Computed values

compound, space group, system, experimental value, functional, remark, result
NaSnSb, P63mc, "Te substituting for Sb, 1 in 8", -, GGA-PBEsol, doubtful, substitution energy E_sub -0.22 eV
marcasite-type FeSe2, Pnnm, "neutral Cu interstitial, 24-atom cell", undoped FeSe2 (Pnnm): band gap 0.9 eV, optB86b-vdW, -, calculated maximum bandgap in the neighbourhood of the Fermi energy 0.242 eV; calculated gap between the highest occupied and lowest unoccupied levels 0.000 eV
TiWCu, "P3m1, #156", "Cu_{W}⁰ center, 27-atom cell, from the pure elements", -, GGA-PBE, -, formation energy E_f -0.39 eV
Fe₂Co₃Ni₃, "Pmmm, #47", "Pt_{Co} center (next to 2 Co, 4 Fe and 6 Ni), 16.7% Pt", -, r²SCAN, -, spin polarization near the Fermi level -57.99 %; total magnetization of the cell 24.89 μB; largest on-site spin moment 3.057 μB
demicheleite-(Br) (BiSBr), -, "S_{Br}⁰ center, 24-atom cell", -, r2SCAN+D3(BJ), -, average displacement of first-nearest-neighbor atoms away from the defect site -0.063 Å; largest host-atom relaxation distance 0.087 Å
Zr2Ir, I4/mcm, "(101) surface, 8.5 Å film", -, r²SCAN, -, WF 3.73 eV
MnCo₃, "Pmmm, #47", -, -, GGA-PBE, -, ν (Hill average) 0.243; isotropic aggregate VP 6.069 km/s; isotropic aggregate VS 3.538 km/s; Debye characteristic temperature from elastic data 529.9 K
(001)-oriented PtCu₄ surface, "Immm, #71", 6.6 Å film, -, MACE-MPA-0 (machine-learned potential), -, γ_surf 1.60 J m⁻²